DFT results

When a Ga atom (neighbours O at 1.79, 1.88 and 1.99 Å; H at 1.56 Å; nearest metal Ga at 3.02 Å; 1.56 Å from the defect) at interstitial H (charge -1; as H on metal; nearest metals Ga at 1.6 Å, Ga at 3.3 Å, Zn at 3.5 Å, Zn at 3.5 Å and Ga at 3.6 Å) in low-density a-InGaZnO4 (ρ = 4.75 g/cm³) is calculated with r2SCAN ΔSCF (remark: not checked against measurements; a learned potential made the glass; usually not the lowest form at this charge; includes a lasting rearrangement of the glass; without the cell's charged background, about 0.2 eV higher per unit of positive charge), the core-level Ga 2p binding-energy shift (relative to its element's mean in the defect-free film) is -0.73 eV.
When a Ga atom (with a share of the trapped electrons; neighbours O at 1.83, 1.88 and 1.95 Å; nearest metal Ga at 2.87 Å; 1.61 Å from the defect) at an O vacancy (charge 0; the missing O was bonded to 2 Ga and 1 Zn; nearest metals Ga at 1.6 Å, Ga at 1.7 Å, Zn at 1.8 Å, Ga at 3.7 Å and Zn at 3.9 Å) in non-crystalline In–Ga–Zn oxide with [In]:[Ga]:[Zn] = 1:3:2 is calculated with r2SCAN ΔSCF (remark: not checked against measurements; a learned potential made the glass), the core-level Ga 2p binding-energy shift (relative to its element's mean in the defect-free film) is -0.41 eV.